DFT results

| crystal | symmetry | theory | formation enthalpy [eV/atom] |
|---|---|---|---|
| Mg2La3In | P4/mmm | r2SCAN meta-GGA | -0.29 |
| tetragonal AlTlBi2 | I-42d, No. 122 | DFT-LDA | 0.11 |
| HfSiSe4 | I41/amd | r2SCAN+D3(BJ) | -0.85 |
| rhombohedral Ca4As2BrI | R-3m, No. 166 | DFT-LDA | -1.78 |
| hexagonal TiNbC2 | P-6m2, No. 187 | HSE06 hybrid DFT | -0.67 |
| trigonal RbTlS | P3m1, No. 156 | RPA@r2SCAN | -0.86 |
| trigonal Sc3AlO6 | P-3m1, No. 164 | HSE06 hybrid DFT | -3.30 |
| triclinic Ba4Ge2SeS7 | P1, No. 1 | DFT (PBEsol) | -1.50 |
| trigonal As5AlN3P3 | P3m1, No. 156 | TM | 0.40 |
| rhombohedral InAl3AsBi3 | R3m, No. 160 | DFT (PBEsol) | 0.03 |
| tetragonal NBT (NaBiTi2O6) | P4mm, No. 99 | r2SCAN meta-GGA | -2.64 |
| tetragonal ordered ZnSe0.25Te0.75 | P4/mmm, No. 123 | HSE06 hybrid DFT | -0.31 |